trigonal CdZn3S3Se [P3m1]; PBEsol; minimum optical phonon frequency ω_min at the Γ point (imaginary modes negative): 35.39 cm^-1; ε_∞ (isotropic average): 6.459; long-wavelength refractive index n_∞ averaged over polarisation directions: 2.542
trigonal InGaP2 [P3m1]; LDA; minimum optical phonon frequency ω_min at the Γ point (imaginary modes negative): 59.64 cm^-1
monoclinic YGa5N6 [P2/m]; PET-OMAD-S (machine-learned potential); minimum optical phonon frequency ω_min at the Γ point (imaginary modes negative): -53.49 cm^-1
KLiZrS3 [Cmcm]; PET-OMAD-S+D3(BJ) (machine-learned potential); minimum optical phonon frequency ω_min at the Γ point (imaginary modes negative): 62.38 cm^-1
cubic SrF2 [Fm-3m], +2.4% biaxial strain in the (110) plane; PBEsol; minimum optical phonon frequency ω_min at the Γ point (imaginary modes negative): 184.5 cm^-1; ε_∞ (isotropic average): 2.261; vs experiment: unstrained SrF2 (fluorite, Fm-3m): electronic permittivity 2.07 (80 K)
CdSn2O5 [Cmcm]; MACE-MPA-0 (machine-learned potential); minimum optical phonon frequency ω_min at the Γ point (imaginary modes negative): 55.89 cm^-1
tetragonal Li2TaNbO6 [P4/m]; PET-OMat-S (machine-learned potential); minimum optical phonon frequency ω_min at the Γ point (imaginary modes negative): -197.2 cm^-1
hexagonal Fe2GaSi [P-6m2]; MACE-MPA-0 (machine-learned potential); minimum optical phonon frequency ω_min at the Γ point (imaginary modes negative): 81.68 cm^-1
orthorhombic ScTaZnAs [Pmmn]; PET-OMAD-S (machine-learned potential); minimum optical phonon frequency ω_min at the Γ point (imaginary modes negative): -57.40 cm^-1
δ′-NbN [P63/mmc]; PET-MAD-S 1.6 (machine-learned potential); minimum optical phonon frequency ω_min at the Γ point (imaginary modes negative): 174.6 cm^-1
α-Ti [P63/mmc], +2.4% biaxial strain in the (0001) plane; MEAM (force field); minimum optical phonon frequency ω_min at the Γ point (imaginary modes negative): 177.1 cm^-1
tetragonal PbSnSSe [P4/mmm]; PBE; minimum optical phonon frequency ω_min at the Γ point (imaginary modes negative): -114.0 cm^-1
rhombohedral AgNaCl2 [R-3m]; PET-MAD-S 1.6 (machine-learned potential); minimum optical phonon frequency ω_min at the Γ point (imaginary modes negative): 78.47 cm^-1
tetragonal Pb3Sn2ZnTe6 [P4mm]; PET-MAD-S 1.6 (machine-learned potential); minimum optical phonon frequency ω_min at the Γ point (imaginary modes negative): -106.1 cm^-1
β-indium(II) selenide [P63/mmc]; PBE+D3(BJ); minimum optical phonon frequency ω_min at the Γ point (imaginary modes negative): 17.96 cm^-1
MnNi3F8 [P2/m]; PET-OMat-S (machine-learned potential); minimum optical phonon frequency ω_min at the Γ point (imaginary modes negative): 90.43 cm^-1
cubic Al3Au [Pm-3m]; PBEsol; minimum optical phonon frequency ω_min at the Γ point (imaginary modes negative): 71.31 cm^-1
tetragonal Fe3PtNi2 [P4/mmm]; PET-OMat-S (machine-learned potential); minimum optical phonon frequency ω_min at the Γ point (imaginary modes negative): 82.08 cm^-1
rhombohedral Zr2NP [R-3m]; PET-OMat-S (machine-learned potential); minimum optical phonon frequency ω_min at the Γ point (imaginary modes negative): 147.6 cm^-1
α-Zr2N2S; PET-OMat-S+D3(BJ) (machine-learned potential); minimum optical phonon frequency ω_min at the Γ point (imaginary modes negative): 157.8 cm^-1
trigonal PbSi3C4 [P3m1]; GFN1-xTB (tight binding); minimum optical phonon frequency ω_min at the Γ point (imaginary modes negative): 88.76 cm^-1
GeSiO4 [Cmmm]; LDA; minimum optical phonon frequency ω_min at the Γ point (imaginary modes negative): 181.2 cm^-1; ε_∞ (isotropic average): 3.842
rhombohedral GaSbSTe2 [R3m]; PBE+D3(BJ); minimum optical phonon frequency ω_min at the Γ point (imaginary modes negative): 48.81 cm^-1
rutile tin(IV) oxide, external pressure of 12 GPa; PBEsol; minimum optical phonon frequency ω_min at the Γ point (imaginary modes negative): 25.68 cm^-1
Li2SrTa2O7 [I4/mmm], +2.4% biaxial strain in the (001) plane; SevenNet-l3i5 (machine-learned potential); minimum optical phonon frequency ω_min at the Γ point (imaginary modes negative): -91.57 cm^-1
γ-titanium monoaluminide, uniaxial strain ε = +1% along [100]; PBE; minimum optical phonon frequency ω_min at the Γ point (imaginary modes negative): 262.0 cm^-1
BN [P-6m2], +2% biaxial strain in the (0001) plane, other dimensions held; LDA; minimum optical phonon frequency ω_min at the Γ point (imaginary modes negative): 44.91 cm^-1
rock-salt tantalum(IV) carbide [Fm-3m], -0.8% biaxial strain parallel to (001); PBE; minimum optical phonon frequency ω_min at the Γ point (imaginary modes negative): 522.2 cm^-1
HfZrTa2O8 [P-4m2]; SevenNet-l3i5 (machine-learned potential); minimum optical phonon frequency ω_min at the Γ point (imaginary modes negative): -63.90 cm^-1
Mg4PBr5 [P-62m], on the lattice of Mg4PCl5; PBE; minimum optical phonon frequency ω_min at the Γ point (imaginary modes negative): 35.31 cm^-1
tetragonal platinous sulfide [P42/mmc]; PBE; minimum optical phonon frequency ω_min at the Γ point (imaginary modes negative): 104.3 cm^-1
rhombohedral BiSc2AlO6 [R3]; PET-OMat-S (machine-learned potential); minimum optical phonon frequency ω_min at the Γ point (imaginary modes negative): 107.0 cm^-1